Computed values

Q: What does MEAM (force field) give for Fe2Ni [C2/m] (-0.5% biaxial strain in the (001) plane)?
A: The V/N is 11.6 Å3/atom.

Q: What does GFN1-xTB (tight binding) give for gallium aluminum arsenide (GaAl2As3) [P3m1, trigonal]?
A: The lowest zone-centre optic mode frequency (negative when imaginary) is 42.93 cm-1.

Q: What does DFT (PBEsol) give for a two-dimensional crystal of FeGaO2Cl2?
A: The total magnetic moment per atom is 0.00 μ_B/atom.

Q: What does DFT (PBE) give for BaSrAl8 intermetallic [Cmmm, orthorhombic] (ε_[100] = +0.8%, uniaxial)?
A: The lowest zone-centre optic mode frequency (negative when imaginary) is 58.99 cm-1.